Calculated properties

r2SCAN, without spin-orbit coupling, at 300 K run on Hf3O3N2 in Cmcm finished: density-of-states mass of the electrons = 2.64 mₑ, density-of-states mass of the holes = 1.51 mₑ
r²SCAN run on Sr2OCl2 in Ibam finished: density-of-states mass of the electrons = 0.44 mₑ, density-of-states mass of the holes = 11.55 mₑ, electrons' least distance to the next band, among the states near their edge = 1.22 eV, electron mass in the lightest direction = 0.40 mₑ, electron mass in the heaviest direction = 0.49 mₑ, distance from the electrons' edge to the other spin's = 0.00 eV
r2SCAN, without spin-orbit coupling, at 300 K run on MgSeO4 in Cmcm finished: density-of-states mass of the electrons = 0.52 mₑ, density-of-states mass of the holes = 3.11 mₑ
a calculation of effective masses (r2SCAN on HSE06+D3's structure, without spin-orbit coupling) run on TeO2 in Pbca finished: density-of-states mass of the electrons = 0.92 mₑ, density-of-states mass of the holes = 1.93 mₑ, mean hole mass = 1.58 mₑ, electrons' least distance to the next band, among the states near their edge = 0.35 eV, electron mass in the lightest direction = 0.64 mₑ, electron mass in the heaviest direction = 1.34 mₑ